First-principles data

DFT-r2SCAN run on α-strontium cyanamide finished: magnetic moment = 0.0 μB/atom
a fit to the RPA's screening (on r2SCAN's bands) run on HgAu4Ge2S7 (Cc) finished: inverse range of the screening = 1.25 Å⁻¹